monoclinic HfO2 (P21/c), Al on Hf's site next to Nb on Hf's site, charge -1, spin 1/2, about C1 symmetry, nucleus: Nb with 7 O at 2.02 to 2.25 Å, part of the defect and with the most spin
functional: DD-PBE0 on HSE06 geometries
remark: not checked against measurements
quadrupole coupling eQVzz/h of ⁹³Nb: 113 MHz